- Si3N4, primary N recoil, single run in a 182-atom β-Si3N4 supercell at 0 K, primary knock-on atom on a threefold axis with 3 Si nearest neighbours, launched with 32.6 eV roughly 3° off [11-20], 22° from head-on with one of them, on a line missing the N atom 4.8 Å ahead by 0.2 Å: r²SCAN molecular dynamics t(E_pot,max) 53.3 fs, PKA displacement at the potential energy maximum 2.55 Å, N–N distance of closest approach in the simulation cell 1.22 Å, shortest N-Si interatomic distance in the supercell during the trajectory 1.13 Å, Si–Si distance of closest approach in the simulation cell 2.23 Å
- amorphous In-Zn oxide (In:Zn = 1:3), Zn atom (bonded to 4 O; 3.95 Å from the defect) at an O vacancy (charge +2; the missing O was bonded to 2 In and 2 Zn; nearest metals In at 2.2 Å, Zn at 2.5 Å, Zn at 2.5 Å, In at 2.7 Å and In at 3.2 Å): LAK on r²SCAN geometries (remark: such values missed their lab check; a learned potential made the glass; the sign means little, as η is near 1) electric quadrupole interaction constant C_Q(⁶⁷Zn) 8.8 MHz